Simulation summary

According to ωB97M-V/SMD//B3LYP-D4, the fourth TS on the aqueous pathway for HF2⁻-induced In–O bond cleavage in the InF2(H2O)–OIn(OH)2(H2O) cluster representing In2O3 (3 further explicit waters, etchant at 1 mol/L, a path on which the metal first binds the new group; at this point: In-O breaks) has a Wiberg index of the scissile In–O bond to the leaving group of 0.07, an intrinsic atomic orbital (IAO) charge on the In center of 1.65 e and an IAO atomic charge on the departing O atom of -0.73 e. According to ωB97M-V/SMD//B3LYP-D4, the first transition state in the aqueous cleavage of the In-O bond of In(OH)2(H2O)-OSi(OH)3 (a cluster model of a silicate of In) by H3PO4 (3 further explicit waters, etchant at 1 mol/L, a path on which the metal first binds the new group; at this point: In-O forms) has a Wiberg index of the scissile In–O bond to the leaving group of 0.47, an intrinsic atomic orbital (IAO) charge on the In center of 1.56 e, an IAO atomic charge on the departing O atom of -1.04 e and an In-O Wiberg bond order (forming bond) of 0.15.